Ti2N (P42/mnm), dissolved Ag, rich limits set by the pure elements or spontaneous vacancies, ignoring other compounds; RPBE on r2SCAN geometries (remark: not checked against measurements); equilibrium Ea for interstitial diffusion from the ground-state site, Ti-rich: 1.82 eV; equilibrium Ea for interstitial diffusion from the ground-state site, N-rich: 3.60 eV
TaN (P-6m2, #187), Co dissolved, chemical-potential range limited by precipitation of the pure elements or by vacancies forming spontaneously, without other compounds as competing phases; PBEsol on r2SCAN geometries (remark: not checked against measurements); equilibrium Ea for interstitial diffusion from the ground-state site, Ta-rich: 7.15 eV; equilibrium Ea for interstitial diffusion from the ground-state site, N-rich: 9.82 eV
NiSi (Pnma), dissolved Ru, rich limits set by the pure elements or spontaneous vacancies, ignoring other compounds; RPBE on r2SCAN geometries (remark: not checked against measurements); equilibrium Ea for interstitial diffusion from the ground-state site, Ni-rich: 3.39 eV; equilibrium Ea for interstitial diffusion from the ground-state site, Si-rich: 4.31 eV